Calculated properties

barium bismuth cobalt oxide (BaBiCoO4) (P-1); r2SCAN+U (remark: Some of its fitted couplings may be false, so none of these values can be relied on); mean-field ordering temperature: 47 K; Curie–Weiss temperature: -33 K; bandwidth of spin-wave excitations: 7.4 meV; maximum magnon velocity: 3.3 km/s; minimum spin-wave velocity: 0.38 km/s
Cr5O2(PO4)2 (P-1); r2SCAN+U; mean-field ordering temperature: 614 K; Curie–Weiss temperature: -379 K; bandwidth of spin-wave excitations: 78 meV; maximum magnon velocity: 7.8 km/s
Cr(NH3)2F3 (C2/m); r2SCAN+U+rVV10; mean-field ordering temperature: 64 K; Curie–Weiss temperature: -64 K
yttrium manganese tungsten oxide (YMnW2O8) (P-1); r²SCAN; mean-field ordering temperature: 185 K; Curie–Weiss temperature: -41 K; bandwidth of spin-wave excitations: 142 meV; maximum magnon velocity: 5.5 km/s
C6H8CoO4 (C2/c); r2SCAN+rVV10; mean-field ordering temperature: 111 K; Curie–Weiss temperature: 111 K; bandwidth of spin-wave excitations: 38 meV
CrAsSe3 (Pnma); r2SCAN+rVV10; mean-field ordering temperature: 244 K; Curie–Weiss temperature: 244 K; bandwidth of spin-wave excitations: 65 meV
rubidium vanadium bromide (RbVBr3) (P6_3/mmc); r2SCAN+U+rVV10; mean-field ordering temperature: 400 K; Curie–Weiss temperature: -420 K
tantalum molybdenum oxide (TaMoO4) (Cmmm); r²SCAN; mean-field ordering temperature: 501 K; Curie–Weiss temperature: -577 K; bandwidth of spin-wave excitations: 108 meV; maximum magnon velocity: 51 km/s; minimum spin-wave velocity: 7.2 km/s